r2SCAN run on PdAuAgIn in I-4m2 finished: lattice constant a = 4.237 Å, unit-cell parameter c = 7.751 Å
r2SCAN+SOC run on Cu3Au-type PtCu₃, Rh replacing Pt, site fraction 1/8 finished: substitution energy E_sub = 0.80 eV
r2SCAN run on ordered Hg₀.₂Zn₀.₈S₀.₂Te₀.₈(11-20) surface in R3m, thickness t = 6.4 Å finished: computed Eg = 1.90 eV
PBEsol run on ordered PdGe₀.₅Si₀.₅(110) surface in P4mm, thickness t = 9.6 Å finished: DOS near EF (about ±0.2 eV) = 0.244 states/eV per atom
PET-OMAD-S+D3(BJ) (machine-learned potential) run on SrMg₅Se₆ in C2/m finished: atomic volume = 20.9 Å3/atom
PET-OMAD-S (machine-learned potential) run on Ba₂Ir₂BGe₂ in C2/m finished: VRH shear modulus G = 29.90 GPa, Hill-averaged Young's modulus = 75.94 GPa, Poisson's ratio νH in the Hill approximation = 0.270, longitudinal wave speed cL in a polycrystal = 3.324 km s⁻¹, shear sound speed (polycrystalline) = 1.866 km s⁻¹, ΘD (elastic) = 218.9 K
optB88-vdW run on Ir₂Co₅ in R-3m, Rh replacing Co (site 2 of 3), 20% Rh-doped finished: DOS near EF (about ±0.4 eV) = 1.420 states/eV per atom, spin polarization near the Fermi level = -15.32 %, net spin magnetic moment per cell = 6.407 μ_B, highest spin moment of any atom = 1.514 μ_B
r2SCAN+rVV10 run on Sc₂ZnAl₃ in Pmm2, Li replacing Zn, 25% Li-doped finished: DOS near EF (about ±0.4 eV) = 0.503 states/eV per atom
r2SCAN run on BaYP₂O₈ in P-3m1, N replacing O (1-fold site), site fraction 1/24 finished: lattice constant a = 5.393 Å, unit-cell parameter c = 7.613 Å, mean shortest interatomic distance from the doping site = 1.677 Å, ΔV/V (per-atom volumes) = -0.356 %
LDA run on Y₃Sn₇(100) surface in Cmmm, thickness t = 6.5 Å finished: work function = 3.84 eV
r2SCAN run on LiLa₂RuO₆ in C2/m, Re replacing Ru, site fraction 1/4 (remark: not the ground state) finished: net spin magnetic moment per cell = 7 μ_B, highest spin moment of any atom = 1.603 μ_B
LDA run on Pd4As in P-421c finished: DOS near EF (about ±0.2 eV) = 0.594 states/eV per atom
r2SCAN run on SrMnNiGe2 in I-4m2, neutral Sr interstitial, 25-atom cell finished: maximum host-atom displacement = 1.335 Å
r2SCAN run on Mg2Ir2Si in C2/m, Ag substituting for Ir, 1 in 12 finished: substitution energy E_sub = 2.06 eV
PBEsol run on Cd₃Hg₃S₄Te₂ in P3m1, neutral Hg vacancy (site 3 of 3), 48-atom host supercell finished: computed E_gap (HOMO-LUMO) = 0.000 eV
vdW-DF2 run on rock-salt zinc(II) oxide, Ag replacing Zn, site fraction 1/16 (remark: doubtful) finished: net spin magnetic moment per cell = 0.317 μ_B, highest spin moment of any atom = 0.098 μ_B
r2SCAN run on CaZnSbH in R3m finished: lattice constant a = 4.325 Å, unit-cell parameter c = 15.79 Å
r2SCAN run on NaLiZnTe₂(11-20) surface in P3m1, thickness t = 6.6 Å finished: conduction band minimum below the vacuum level = 2.90 eV
PBEsol+DMFT run on LaMnRuP2 in I-4m2 finished: largest paramagnetic-state d-shell local moment at long times = 0.424 μ_B, maximum instantaneous local moment of a d shell = 1.957 μ_B, quasiparticle mass enhancement = 1.301
HISS run on CdHg4ZnS6 in Cm, (010) surface, 18.4 Å film finished: conduction band minimum below the vacuum level = 4.85 eV
PBEsol run on Ca6PdSb2 in P-62m, Sn substituting for Sb, 25% Sn finished: DOS near EF (about ±0.4 eV) = 0.650 states/eV per atom
PBEsol run on K2LaReN4 in I-4, (100) surface, 9.1 Å film finished: computed min. direct gap = 1.752 eV
r2SCAN run on PtSeTe(010) surface in C2/m, thickness t = 6.0 Å (remark: doubtful: it includes the strain energy of another functional's geometry) finished: surface energy per unit area = 0.80 J/m2
vdW-DF2 run on Y₃Pd₂Sn₃ in P-62m finished: DOS near EF (about ±0.2 eV) = 0.545 states/eV per atom